Computed values

Nb4CoPt3Si4 (Pm); r2SCAN; enthalpy of formation -0.82 eV atom⁻¹